DFT results

1. Ti4V2O13 in C2/m: r2SCAN+rVV10 net magnetic moment μ 0.00 μ_B/atom
2. wurtzite-derived MgGeN2: a search for surface states (r2SCAN+rVV10) (remark: may differ on a face or cut of like energy) calculated combined extension of occupied and unoccupied surface states into the gap 0.59 eV, calculated extension of filled surface states into the gap from the valence band edge 0.26 eV, calculated energy depth to which empty surface states extend into the bandgap 0.33 eV
3. MgIn2SnSb4 in I-42m: a learned potential, on slabs that it relaxed and DFT didn't ⟨γ⟩_Wulff (MLIP-relaxed slabs, not DFT-relaxed) 0.64 J/m2, surface area share of the dominant form in the equilibrium morphology (slabs relaxed by ML potential, not DFT) 49 %, flatness of the Wulff construction from slabs optimized with a machine-learned interatomic potential and not with DFT 1.02, elongation of the Wulff polyhedron based on surface slabs relaxed by a machine-learned force field instead of DFT 1, sphericity of the equilibrium crystal shape from slabs relaxed with a machine-learning potential rather than DFT 0.94
4. SmTiO2N in P21: r²SCAN (remark: 4f moments left out) net magnetic moment μ 0.00 μ_B/atom